NdNiSnH (Pnma) / r2SCAN+rVV10 / shear modulus: 54 GPa / Young's modulus: 135 GPa